{"formula": "C10H12N2", "sg": "#9", "case": "external pressure of 0.5 GPa", "xc": "GW (G0W0@r2SCAN)", "calculated E_g [eV]": 5.0}
{"formula": "Sr3Ca3HfO8", "sg": "C2/m", "case": "-1% uniaxial strain along [001]", "xc": "DFT-r2SCAN", "remark": "doubtful", "hole effective mass (harmonic mean over directions) [m₀]": 1.207}